Calculated properties

Q: What does r2SCAN (our DFT code, on VASP's structure) give for P for Si in plane 2 (site 1, with 4 Si as neighbours) at a contact of amorphous Ni0.50Si0.50 on Si, sample 3?
A: The segregation energy with respect to a bulk site is -0.99 eV and the change in electron Schottky barrier height is -0.561 eV.

Q: What does r2SCAN (VASP, unrelaxed, k points: 2) give for P for Si in plane 2 (site 2, with 1 Ti and 4 Si as neighbours) at a contact of amorphous Ti0.50Si0.50 on Si, sample 26?
A: The segregation energy with respect to a bulk site is -0.27 eV and the change in electron Schottky barrier height is -0.111 eV.